Calculations on Ta2Be2Si (space group Cmcm) with r2SCAN+rVV10, from the optical spectrum yield a plasma frequency of the conduction electrons of 3.51 eV.

Calculations on Na4Bi2Te (space group I4/mmm) with r2SCAN, from the optical spectrum yield a plasma frequency of the conduction electrons of 5.22 eV.

With r2SCAN, from the optical spectrum, we obtain for Sc$_2$Ru$_6$C (space group Fm$\bar{3}$m, No. 225) a plasma frequency of the conduction electrons of 4.68 eV.

With r2SCAN, from the optical spectrum, we obtain for SrLu$_2$Pd$_3$ (space group P4/mmm, No. 123) a plasma frequency of the conduction electrons of 5.45 eV.

With r2SCAN, from the optical spectrum, we obtain for Mg4Al4Si3 (space group Immm) a plasma frequency of the conduction electrons of 7.37 eV.

With r2SCAN, from the optical spectrum, we obtain for Sc$_6$Rh$_4$Sn (space group P$\bar{6}$m2, No. 187) a plasma frequency of the conduction electrons of 2.44 eV.

Calculations on WTe (space group P6$_3$/m, No. 176) with r2SCAN+rVV10, from the optical spectrum yield a plasma frequency of the conduction electrons of 1.25 eV.

Calculations on Li$_2$Pd$_2$Al (space group R$\bar{3}$m, No. 166) with r2SCAN, from the optical spectrum yield a plasma frequency of the conduction electrons of 6.57 eV.

With r2SCAN+rVV10, from the optical spectrum, we obtain for Au3InSb2 (space group Cmcm) a plasma frequency of the conduction electrons of 5.06 eV.

With r2SCAN, from the optical spectrum, we obtain for ZrCuGe (space group Pnma) a plasma frequency of the conduction electrons of 3.14 eV.

With r2SCAN, from the optical spectrum, we obtain for Hf$_2$NbTe$_2$ (space group I4/mmm, No. 139) a plasma frequency of the conduction electrons of 3.69 eV.

With r2SCAN, from the optical spectrum, we obtain for TlCu$_2$Te$_2$ (space group I4/mmm, No. 139) a plasma frequency of the conduction electrons of 3.37 eV.

Calculations on YPdGa (space group Pnma, No. 62) (wavelength: 633, thickness: 10) with PBE, from the optical spectrum yield a plasma frequency of the conduction electrons of 3.78 eV.

With r2SCAN, from the optical spectrum, we obtain for ScTiRh$_5$P$_2$ (space group P4/mmm, No. 123) (wavelength: 405, thickness: 10) a plasma frequency of the conduction electrons of 3.44 eV.

With PBEsol, from the optical spectrum, we obtain for Y2PdAg (space group Fm-3m) (wavelength: 633, thickness: 10) a plasma frequency of the conduction electrons of 5.40 eV.

Calculations on Pt$_2$NiSi (space group I4/mcm, No. 140) with r2SCAN, from the optical spectrum yield a plasma frequency of the conduction electrons of 1.65 eV.

With r2SCAN+rVV10, from the optical spectrum, we obtain for BaMg$_2$IrH$_8$ (space group R$\bar{3}$m, No. 166) a plasma frequency of the conduction electrons of 2.75 eV.

With r2SCAN, from the optical spectrum, we obtain for SrPa$_2$Pt$_3$P$_3$ (space group P$\bar{6}$m2, No. 187) (wavelength: 633, thickness: 10) a plasma frequency of the conduction electrons of 1.35 eV.

Calculations on LiSb$_2$As (space group P4/mmm, No. 123) with r2SCAN+rVV10, from the optical spectrum yield a plasma frequency of the conduction electrons of 9.19 eV.

Calculations on Pt$_6$ZnGa$_8$Ge$_3$ (space group P$\bar{4}$m2, No. 115) with r2SCAN, from the optical spectrum yield a plasma frequency of the conduction electrons of 6.30 eV.

Calculations on LiIn$_3$ (space group I4/mmm, No. 139) with r2SCAN, from the optical spectrum yield a plasma frequency of the conduction electrons of 7.20 eV.

Calculations on YSeS (space group P4/nmm) with r2SCAN, from the optical spectrum yield a plasma frequency of the conduction electrons of 5.91 eV.

Calculations on BiNbS$_2$ (space group P$\bar{6}$m2, No. 187) with r2SCAN, from the optical spectrum yield a plasma frequency of the conduction electrons of 5.25 eV.

Calculations on PtIn$_2$ (space group Fm$\bar{3}$m, No. 225) with r2SCAN, from the optical spectrum yield a plasma frequency of the conduction electrons of 7.96 eV.